Simulation summary

Calculations on KBiTiReO6 (R3m) with HSE06 yield an enthalpy of formation of -1.92 eV per atom.
With r2SCAN, we obtain for Ti5Cu8Ga3 (Pm-3m) a density of 7.31 g/cm³, an atomization energy per atom of 4.14 eV per atom and a density of states at the Fermi energy of 0.481 per eV per atom.
With r2SCAN, we obtain for the (113) surface of Ti2BC (C2/m) a work function of 4.03 eV.
With r2SCAN, we obtain for the copper scandium oxide CuScO (P4/nmm) a calculated band gap E_g of 0.00 eV.
Calculations on SrLa3SbSe4 (C2/c) with r2SCAN yield an enthalpy of formation of -2.06 eV per atom.
With r2SCAN+rVV10, we obtain for the bismuth palladium zirconium sulfide BiPd2ZrS6 (P-1) an enthalpy of formation of -0.71 eV per atom.
With r2SCAN, we obtain for intermetallic CrAgIn8 (Pm-3m) a net magnetization of 0.00 Bohr magnetons per atom.
With r2SCAN, we obtain for intermetallic V2Co3RhGa2 (Pn-3m) a B_0 of 211 GPa.